DFT results

At the DFT-r2SCAN level, ordered Na0.5Li0.5YF4 in #63 shows a field gradient Vzz (Na) of 0.70 ×10²¹ V/m², a field gradient's asymmetry (Na) of 0.84, a quadrupole coupling size (Na) of 1.76 MHz, a highest NQR line (Na) of 0.977 MHz, a field gradient Vzz (Li) of -0.197 ×10²¹ V/m² and a field gradient's asymmetry (Li) of 0.28.

At the DFT-r2SCAN level, Rh5Ba2As4 in #69 shows a field gradient Vzz (Ba) of 9.54 ×10²¹ V/m², a field gradient's asymmetry (Ba) of 0.63, a quadrupole coupling size (Ba) of 54.4 MHz, a highest NQR line (Ba) of 29.0 MHz, a field gradient Vzz (As) of -8.04 ×10²¹ V/m² and a field gradient's asymmetry (As) of 0.21.

At the DFT-r2SCAN level, InZn3Pt4Sr2 in #115 shows a field gradient Vzz (Sr) of 1.47 ×10²¹ V/m², a field gradient's asymmetry (Sr) of 0.73, a quadrupole coupling size (Sr) of 10.8 MHz, a highest NQR line (Sr) of 1.73 MHz, a field gradient Vzz (In) of -0.90 ×10²¹ V/m² and a field gradient's asymmetry (In) of 0.00.

According to DFT-r2SCAN, La8Zn2Ga in C2/m has a field gradient Vzz (Zn) of -2.69 ×10²¹ V/m², a field gradient's asymmetry (Zn) of 0.46, a quadrupole coupling size (Zn) of 7.95 MHz, a highest NQR line (Zn) of 2.30 MHz, a field gradient Vzz (Ga) of -4.67 ×10²¹ V/m² and a field gradient's asymmetry (Ga) of 0.73.

According to DFT-r2SCAN, RuNiCaAs2 in #119 has a field gradient Vzz (As) of -3.25 ×10²¹ V/m², a field gradient's asymmetry (As) of 0.35, a quadrupole coupling size (As) of 24.4 MHz and a highest NQR line (As) of 12.5 MHz.

At the r2SCAN+rVV10 level, PdAgLiBr6 in #163 shows a field gradient Vzz (Br) of 53.3 ×10²¹ V/m², a field gradient's asymmetry (Br) of 0.42, a quadrupole coupling size (Br) of 398 MHz and a highest NQR line (Br) of 205 MHz.

According to DFT-r2SCAN, Ir2LaCa3 in #12 has a field gradient Vzz (La) of 6.35 ×10²¹ V/m², a field gradient's asymmetry (La) of 0.23, a quadrupole coupling size (La) of 31.6 MHz and a highest NQR line (La) of 6.74 MHz.

At the DFT-r2SCAN level, Ti4SiP in P4/mcc shows a field gradient Vzz (Ti) of 0.99 ×10²¹ V/m², a field gradient's asymmetry (Ti) of 0.38, a quadrupole coupling size (Ti) of 5.92 MHz, a highest NQR line (Ti) of 1.25 MHz, a field gradient Vzz (Si) of 3.80 ×10²¹ V/m² and a field gradient's asymmetry (Si) of 0.00.